Computed values

compound & system & theory & remark & result \\
\hline
anosovite-type N5Ta3 & Pd at an interstitial site & DD-RSH-CAM & a lower state may be missing; a further charge may be stable; this method missed its lab check & highest stable charge state 2 e; q_min (lowest stable charge state) 0.00 e \\
amorphous In-Ga-Zn oxide (In:Ga:Zn = 2:1:3) & Zn atom (bonded to 4 O; 3.67 Å from the defect) at an O vacancy holding one H (charge +1; as H on metal; the missing O was bonded to 1 In, 1 Ga and 2 Zn; nearest metals Zn at 1.8 Å, Zn at 1.9 Å, In at 2.2 Å, Ga at 2.3 Å and Zn at 3.4 Å) & HSE06 on r²SCAN geometries & such values missed their lab check; a learned potential made the glass & ⁶⁷Zn NQCC (C_Q) -30.9 MHz \\
the gas-phase protolysis GeH4 + HBr → GeH3Br + H2 & - & transition-state theory with Eckart tunneling on ωB97M-V//ωB97X-D3(BJ) & this method missed its lab check on rates & log10 of the per-collision reaction probability at 100 °C in the high-pressure limit -25.2; log10 of the per-collision reaction probability at 200 °C in the high-pressure limit -20.4; log10 of the per-collision reaction probability at 300 °C in the high-pressure limit -17.2; log10 of the per-collision reaction probability at 400 °C in the high-pressure limit -14.9 \\
a shorted capacitor of polar (Pca21) ZrO2 (001) between Ti-ended TiN(111) electrodes & 8 cation planes thick, rock-salt TiN strained to fit the film, abrupt single-domain model, polarization counted from cubic fluorite, with 1/2 O added and 1/2 H added for each outermost cation at its top interface, polarized toward the top interface & RPBE on r²SCAN+rVV10 geometries & not checked against measurements; includes any change in the interface's reconstruction & reaction energy for hydroxylating the stoichiometric interface from O2 and H2 at 0 K, uncorrected -5.22 eV per OH added \\
breakdown of Hf(NH3)I3 already adsorbed on Hf/N-terminated HfN(100) into HfI3* and NH3* & - & rev-vdW-DF2 & - & d(Hf–N) at the transition state for the bond being cleaved 3.71 Å; magnitude of the imaginary frequency at the transition state in the rigid-slab approximation 182 cm⁻¹; Q_ads^TS (Bader, net) -0.70 e; E_ZPE(TS) − E_ZPE(IS) -0.05 eV \\
clean W(110) surface & one impact of a neutral 75 eV Ar atom, normal incidence, impact parameters 0.87 Å to top-layer W and 0.84 Å to W at depth 2.1 Å, slab at 0 K, depth measured from the topmost host atom, positive inward & r²SCAN molecular dynamics & one trajectory, not a mean & kinetic energy of the substrate at t = 113.4 fs 16.71 eV; kinetic energy of the substrate at t = 700 fs 6.33 eV \\
amorphous Al2O3 on an amorphous InGa3Zn2O8 substrate & added N atom (bonded to 2 O at 1.21 to 1.27 Å and 1 Zn at 2.18 Å; 0.4 Å into the amorphous InGa3Zn2O8 from the interface) at N on O's site with added H (charge +6; 1.6 Å into the amorphous InGa3Zn2O8 from the interface) in a stack & hybrid DFT (HSE06) & one small model of the interface; includes a wider rearrangement of the stack; an unsure alignment & q_IAO(N) in the ground state 0.27 e \\
polar orthorhombic (Pca21) HfO2 with La on 6.25% of the cation sites and compensating vacancies on 1.56% of the O sites & clamped to the polar phase's (001) plane at +1% biaxial strain, in its own lowest orientation, one quasi-random Hf30La2O63 cell & HSE06 on r²SCAN+rVV10 geometries & not checked against measurements & relative energy with respect to the ferroelectric Pca2_1 film -2.0 meV per formula unit \\